Simulation summary

one Ag atom replacing an Ti atom in the topmost plane of the C54-TiSi2(131) surface terminated by both Si and Ti, axes a < b < c by rev-vdW-DF2 (remark: this method missed its lab check on pure metals) -> substitutional energy of Ag at the Ti site (μ_Ag and μ_Ti from the pure solids) 0.98 eV, segregation energy relative to the equivalent site 4.6 Å below the surface (negative if this site is favored) -2.03 eV